formula	space group	case	method	remark	result
anatase (titanium(IV) oxide)	-	tin replacing titanium (Sn<sub>Ti</sub>), M<sub>tot</sub> = 1 μ_B at q = +1, M<sub>tot</sub> = 0 μ_B at q = 0	DFT-HSE06	the host itself traps this carrier about as well	(+/0) donor level above the valence band 0.62 eV; (+/0) donor level below the conduction band 3.06 eV
Ge<sub>4</sub>SSe<sub>3</sub>	P-1	interstitial silicon (Si<sub>i</sub>), chemically ordered alloy	DFT-HSE06	a lower state may be missing; this method missed its lab check	(2+/0) transition level above the valence band 0.71 eV; (2+/0) transition level below the conduction band 0.75 eV; (0/2-) transition level above the valence band 0.73 eV; (0/2-) transition level below the conduction band 0.74 eV
rhombohedral dibismuth tritelluride	-	arsenic replacing tellurium (As<sub>Te</sub>), 6c site, 3 Bi and 2 Te neighbors at an average distance of 3.36 Å	DFT-HSE06	spin-orbit coupling matters here, and is left out; a charge may not be stable; this method missed its lab check	(+/-) transition level above the valence band 0.01 eV; (+/-) transition level below the conduction band 0.85 eV
monoclinic hafnium(IV) oxide	P2<sub>1</sub>/c	tantalum replacing hafnium paired with calcium replacing hafnium (Ta<sub>Hf</sub>–Ca<sub>Hf</sub>), ground-state structure at each charge state q	DFT-r2SCAN	the pair may not be bound; one charge would lose its carrier to a band; not checked against measurements	(2-/3-) triple acceptor level above the valence band 4.79 eV; pressure derivative of the (-2/-3) level position above the valence-band maximum 31 meV/GPa; pressure coefficient of E<sub>C</sub> − ε(-2/-3) -25 meV/GPa
4H-carborundum	-	vacant silicon site paired with titanium replacing silicon (Va<sub>Si</sub>–Ti<sub>Si</sub>), ground-state structure at each charge state q	DD-r2SCAN	not checked against measurements	(2-/3-) triple acceptor level above the valence band 2.88 eV; pressure derivative of the (-2/-3) level position above the valence-band maximum 4 meV/GPa; pressure coefficient of E<sub>C</sub> − ε(-2/-3) -1 meV/GPa
zinc blende ZnS	F-43m	yttrium replacing zinc (Y<sub>Zn</sub>)	r2SCAN with HSE06 band edges + a hydrogenic model with r2SCAN's band mass	the host's gap may be too narrow; this method missed its lab check	(+/0) donor level above the valence band 3.34 eV; (+/0) donor level below the conduction band 0.04 eV
gallium monophosphide (GaP)	-	vacant phosphorus site (Va<sub>P</sub>), M<sub>tot</sub> = 0 μ_B at q = +1, M<sub>tot</sub> = 1 μ_B at q = 0	DD-r2SCAN	one charge is never the lowest (negative U)	(+/0) donor level above the valence band 1.29 eV; (+/0) donor level below the conduction band 1.06 eV
zinc blende GeSi	-	gold replacing silicon (Au<sub>Si</sub>), atomically ordered alloy, net magnetization 2 μB/cell (q = +1), 1 μB/cell (q = 0)	HISS	the spin is unsure; this method missed its lab check	(+/0) donor level above the valence band 0.29 eV; (+/0) donor level below the conduction band 1.06 eV
alpha-aluminum(III) oxide	-	interstitial hydrogen paired with calcium replacing aluminum (H<sub>i</sub>–Ca<sub>Al</sub>), ground-state structure at each charge state q	DD-r2SCAN	not checked against measurements	(2+/+) double donor level above the valence band 1.18 eV; pressure derivative of the (+2/+1) level position above the valence-band maximum -17 meV/GPa; pressure coefficient of E<sub>C</sub> − ε(+2/+1) 67 meV/GPa
ferroelectric lithium metatantalate	R3c	vanadium replacing lithium	DD-RSH-CAM	a charge may not be stable; less sure for a partly filled d or f shell; this method missed its lab check	(+/0) donor level above the valence band 6.08 eV; (+/0) donor level below the conduction band 0.46 eV
ZrO2	Pca21	interstitial Fe	r2SCAN with HSE06 band edges	a lower state may be missing; less sure for a partly filled d or f shell; the host's gap may be too narrow	(-/2-) double acceptor level above the valence band 5.06 eV; (-/2-) double acceptor level below the conduction band 0.44 eV
α-quartz silicon(IV) oxide	-	vacant silicon site paired with phosphorus replacing silicon (Va<sub>Si</sub>–P<sub>Si</sub>), ground-state structure at each charge state q	DFT-r2SCAN	depends on the cell's size; not checked against measurements	(+/0) donor level above the valence band 1.76 eV; pressure derivative of the (+1/0) level position above the valence-band maximum 17 meV/GPa; pressure coefficient of E<sub>C</sub> − ε(+1/0) 76 meV/GPa
rhombohedral LAO	-	Bi atom occupying an Al lattice site, overall spin moment 0 μB when the defect charge is +2, 1 μB when it is +1	DD-r2SCAN	one charge is never the lowest (negative U)	(2+/+) double donor level above the valence band 3.59 eV; (2+/+) double donor level below the conduction band 2.66 eV
Ge<sub>4</sub>S<sub>3</sub>Se	P-1	interstitial aluminum (Al<sub>i</sub>), chemically ordered alloy	HSE06 + a hydrogenic model with r2SCAN's band mass	a lower state may be missing; this method missed its lab check	(+/0) donor level above the valence band 1.61 eV; (+/0) donor level below the conduction band 0.03 eV
zircon-type hafnium(IV) silicate	-	copper replacing silicon (Cu<sub>Si</sub>)	DD-RSH-CAM	less sure for a partly filled d or f shell; a charge may not be stable; this method missed its lab check	(+/0) donor level above the valence band 2.10 eV; (+/0) donor level below the conduction band 6.79 eV; (0/-) acceptor level above the valence band 2.23 eV; (0/-) acceptor level below the conduction band 6.66 eV
cuprite red copper oxide	-	interstitial hydrogen (H<sub>i</sub>), net magnetization 1 μB (q = 0), 0 μB (q = -1), metastable geometry for q = -1	DFT-r2SCAN	one charge would lose its carrier to a band; this method missed its lab check	(0/-) acceptor level above the valence band 1.01 eV; (0/-) acceptor level below the conduction band -0.22 eV
AlGa<sub>3</sub>P<sub>4</sub>	P-43m	hafnium replacing gallium (Hf<sub>Ga</sub>), chemically ordered alloy	r2SCAN with HSE06 band edges + a polaron self-interaction correction	spin-orbit coupling matters here, and is left out; less sure for a partly filled d or f shell; this method missed its lab check	(+/0) donor level above the valence band 1.55 eV; (+/0) donor level below the conduction band 0.74 eV
indium gallium zinc oxide (InGaZnO<sub>4</sub>)	P2/m	vacant gallium site paired with zinc on the gallium site (Va<sub>Ga</sub>–Zn<sub>Ga</sub>), ordered-cation model, N↑ − N↓ equivalent to 0 μB at q = -2 and 1 μB at q = -3, q = -2 not in its lowest-energy configuration but a metastable one	DFT-r2SCAN	one charge is never the lowest (negative U); may be a broken-symmetry spin state; the pair isn't bound at some charges; this method missed its lab check	(2-/3-) triple acceptor level above the valence band 0.90 eV; (2-/3-) triple acceptor level below the conduction band 0.89 eV
silicon carbodiimide nitride (Si<sub>2</sub>CN<sub>4</sub>)	Aea2	selenium replacing nitrogen (Se<sub>N</sub>), 8b site, CN = 1 (C), d<sub>avg</sub> = 1.21 Å	r2SCAN with HSE06 band edges	the host's gap may be too narrow; this method missed its lab check	(+/0) donor level above the valence band 2.51 eV; (+/0) donor level below the conduction band 3.27 eV; (0/-) acceptor level above the valence band 3.63 eV; (0/-) acceptor level below the conduction band 2.15 eV
beta-trisilicon tetranitride	-	vacant nitrogen site paired with germanium replacing silicon (Va<sub>N</sub>–Ge<sub>Si</sub>), ground-state structure at each charge state q	DD-r2SCAN	its two charges lie on unlike sites or axes; not checked against measurements	(0/-) acceptor level above the valence band 3.64 eV; pressure derivative of the (0/-1) level position above the valence-band maximum -2 meV/GPa; pressure coefficient of E<sub>C</sub> − ε(0/-1) 16 meV/GPa
Al<sub>4</sub>AsSb<sub>3</sub>	P-43m	hydrogen replacing antimony (H<sub>Sb</sub>), chemically ordered alloy	DD-RSH-CAM	spin-orbit coupling matters here, and is left out	(2+/0) transition level above the valence band 0.34 eV; (2+/0) transition level below the conduction band 1.14 eV
hafnium zirconate (HfZrO<sub>4</sub>)	Cmmm	manganese replacing zirconium (Mn<sub>Zr</sub>)	DD-RSH-CAM	less sure for a partly filled d or f shell; this method missed its lab check	(-/2-) double acceptor level above the valence band 2.97 eV; (-/2-) double acceptor level below the conduction band 3.55 eV
diamond cubic Si	Fd-3m	C on Si's site next to interstitial F, net spin 0 μB at charge +1 and 1 μB at charge 0	HISS	one charge is never the lowest (negative U); this method missed its lab check	(+/0) donor level above the valence band 1.29 eV; (+/0) donor level below the conduction band 0.13 eV
gallium mononitride (GaN)	-	interstitial fluorine paired with lithium replacing gallium (F<sub>i</sub>–Li<sub>Ga</sub>), M<sub>tot</sub> = 0 μ_B at q = -1, M<sub>tot</sub> = 1 μ_B at q = -2	DFT-r2SCAN	this method missed its lab check	(-/2-) double acceptor level above the valence band 1.37 eV; (-/2-) double acceptor level below the conduction band 0.99 eV
interstitial Se inside the layer in free-standing monolayer WSe2 (2H) under 4% biaxial tension	-	-	dielectric-dependent range-separated hybrid r2SCAN	depends on the cell's size; the same atoms are lower as another defect; a charge is only barely stable; such values missed their lab check	(0/-) acceptor level above the valence band 1.83 eV; (0/-) acceptor level below the conduction band 0.12 eV; charge-state transition energy E(0/-1) on the absolute vacuum scale -4.02 eV
monoclinic As2Se3	P21/c	interstitial O	r2SCAN+rVV10 with HSE06 band edges	a lower state may be missing; the guest may have taken a host atom's site	(2+/0) transition level above the valence band 0.40 eV; (2+/0) transition level below the conduction band 1.60 eV
hexagonal La2O3	P-3m1	Cr on La's site, net spin 1 μB at charge +2 and 2 μB at charge +1	DD-r2SCAN	-	(2+/+) double donor level above the valence band 1.52 eV; (2+/+) double donor level below the conduction band 4.52 eV
Al<sub>3</sub>As<sub>4</sub>In	P-43m	sulfur replacing arsenic (S<sub>As</sub>), chemically ordered alloy	DFT-HSE06	a charge may not be stable; this method missed its lab check	(+/-) transition level above the valence band 2.08 eV; (+/-) transition level below the conduction band 0.07 eV
Al<sub>3</sub>InP<sub>4</sub>	P-43m	interstitial carbon (C<sub>i</sub>), chemically ordered alloy	DFT-HSE06	a lower state may be missing; the host's gap may be too narrow; this method missed its lab check	(+/0) donor level above the valence band 1.35 eV; (+/0) donor level below the conduction band 1.05 eV; (0/-) acceptor level above the valence band 1.74 eV; (0/-) acceptor level below the conduction band 0.66 eV
h-BN (monolayer, free-standing), defect: Mo_N	-	-	dielectric-dependent range-separated hybrid r2SCAN	such values missed their lab check	(+/0) donor level above the valence band 2.00 eV; charge-state transition energy E(+1/0) on the absolute vacuum scale -5.85 eV; (0/-) acceptor level above the valence band 5.77 eV; charge-state transition energy E(0/-1) on the absolute vacuum scale -2.08 eV
InAlP2	P-4m2	Ag on Al's site	DD-RSH-CAM	less sure for a partly filled d or f shell; a charge may not be stable	(2+/0) transition level above the valence band 0.10 eV; (2+/0) transition level below the conduction band 2.28 eV
aluminium nitride (AlN)	-	lithium replacing aluminum paired with hafnium replacing aluminum (Li<sub>Al</sub>–Hf<sub>Al</sub>), ground-state structure at each charge state q	DD-r2SCAN	not checked against measurements	(+/0) donor level above the valence band 1.24 eV; pressure derivative of the (+1/0) level position above the valence-band maximum -4 meV/GPa; pressure coefficient of E<sub>C</sub> − ε(+1/0) 48 meV/GPa